First-principles data

| Formula | Space group | System | Functional | Result |
|---|---|---|---|---|
| C2N4O4S3 | C2/c | 3 GPa | r2SCAN+D3(BJ) | d_max from S to its first coordination shell 1.710 Å; ΔV/V -13.18 % |
| TiSOCl6 | P-1 | - | r2SCAN+D3(BJ) | d_max from S to its first coordination shell 1.459 Å |
| ordered CdMnS0.5Se1.5 | P1 | [001] axis strained uniaxially by +1.2% | r2SCAN | d_max from S to its first coordination shell 2.561 Å; mean transverse normal strain -0.436 % |
| Cd4HgS4Te | Cm | -1.6% biaxial strain in the (001) plane | HSE06 | d_max from S to its first coordination shell 2.569 Å; strain perpendicular to the (001) plane 1.964 % |
| C3H5NS2 | P-1 | 3 GPa | HSE06+D3 | d_max from S to its first coordination shell 1.797 Å; ΔV/V -15.49 % |
| Mn2TiS4 | Cm | +1.6% biaxial strain in the (001) plane | r2SCAN | d_max from S to its first coordination shell 2.682 Å; strain perpendicular to the (001) plane -1.144 % |
| Cu2CoSnS4 | Fmm2 | [010] axis strained uniaxially by -2% | PBEsol | d_max from S to its first coordination shell 2.472 Å; mean transverse normal strain 0.680 % |
| OsS2Br12 | C2/m | 1.5 GPa | r2SCAN+rVV10 | d_max from S to its first coordination shell 2.263 Å; ΔV/V -8.935 % |
| Ni2AgS4 | P2/m | 9 GPa | r2SCAN | d_max from S to its first coordination shell 2.636 Å; ΔV/V -9.137 % |
| S | P21/c | -2.4% biaxial strain in the (100) plane | r2SCAN+D3(BJ) | d_max from S to its first coordination shell 2.195 Å; strain perpendicular to the (100) plane 2.759 % |
| C6H12S2 | P-1 | - | HSE06+D3 | d_max from S to its first coordination shell 1.793 Å |
| PSF3 | Pmn21 | - | HSE06+D3 | d_max from S to its first coordination shell 1.859 Å |
| Pb2CdSn3S6 | C2/m | [100] axis strained uniaxially by -1% | PBEsol | d_max from S to its first coordination shell 3.177 Å; mean transverse normal strain 0.230 % |
| HfTaNb2S8 | C2/m | +2% (100) biaxial strain | r2SCAN+D3(BJ) | d_max from S to its first coordination shell 2.570 Å; strain perpendicular to the (100) plane -0.974 % |
| PdNb2S6 | C2/m | 2 GPa | r2SCAN+D3(BJ) | d_max from S to its first coordination shell 2.596 Å; ΔV/V -4.296 % |
| SbAs5S3Se6 | Cm | [100] axis strained uniaxially by +1.5% | r2SCAN+D3(BJ) | d_max from S to its first coordination shell 3.071 Å; mean transverse normal strain 0.051 % |
| GeBi2S2Te2 | Pmm2 | 1 GPa | r2SCAN | d_max from S to its first coordination shell 3.062 Å; ΔV/V -3.607 % |
| Ge2SSe | Pmn21 | - | r2SCAN+rVV10 | d_max from S to its first coordination shell 2.450 Å |
| TaW2ReS8 | Cm | +2% uniaxial strain along [001] | r2SCAN+D3(BJ) | d_max from S to its first coordination shell 2.457 Å; mean transverse normal strain -0.357 % |
| Ca2BiInS5 | Cmc21 | 6 GPa | HSE06 | d_max from S to its first coordination shell 3.258 Å; ΔV/V -9.434 % |
| La3TaS7 | Cmcm | - | HSE06 | d_max from S to its first coordination shell 2.889 Å |
| PdS2O5 | C2/c | +2.4% (010) biaxial strain | rev-vdW-DF2 | d_max from S to its first coordination shell 1.701 Å; strain perpendicular to the (010) plane -2.702 % |
| Cu2ZnGeSTe3 | Amm2 | at 1.5 GPa | r2SCAN | d_max from S to its first coordination shell 2.416 Å; ΔV/V -2.419 % |
| Ge4SSe2Te | P2/m | at 1.5 GPa | r2SCAN | d_max from S to its first coordination shell 2.773 Å; ΔV/V -2.314 % |
| Pb2CdS2Se | Imm2 | - | HSE06 | d_max from S to its first coordination shell 3.086 Å |
| C14H8S2 | P21/c | 2 GPa | HSE06+D3 | d_max from S to its first coordination shell 1.712 Å; ΔV/V -12.26 % |
| TaW3S4Se4 | Imm2 | - | r2SCAN+D3(BJ) | d_max from S to its first coordination shell 2.427 Å |
| MgCd3S3Se | Pmmm | +1.5% biaxial strain in the (100) plane | HSE06 | d_max from S to its first coordination shell 2.776 Å; strain perpendicular to the (100) plane -1.110 % |
| ordered Zr2Te2.5S0.5 | C2/m | +3% (010) biaxial strain | r2SCAN | d_max from S to its first coordination shell 2.608 Å; strain perpendicular to the (010) plane -1.221 % |
| C16H10HgN4S4 | C2 | 3 GPa | HSE06+D3 | d_max from S to its first coordination shell 1.716 Å; ΔV/V -16.64 % |
| Mo2S3 | P21/m | [010] axis strained uniaxially by +0.5% | r2SCAN | d_max from S to its first coordination shell 2.694 Å |
| Cu4PbSiS4Se2 | Cm | -1.2% biaxial strain in the (001) plane | r2SCAN | d_max from S to its first coordination shell 2.357 Å; strain perpendicular to the (001) plane 1.014 % |